Computed values

1. monoclinic BaMgWF7 (space group P21/c, #14): r²SCAN+U shifted to the HSE06 gap direct absorption onset at α = 1 μm⁻¹ 5.57 eV, computed optical absorption onset relative to Eg 1.61 eV, direct absorption onset at α = 10 μm⁻¹ 8.44 eV, optical absorption coefficient for vertical transitions at a wavelength of 589 nm 0.00 per μm, ideal solar cell efficiency for a 0.5 μm thick absorber with direct absorption only 0.0 %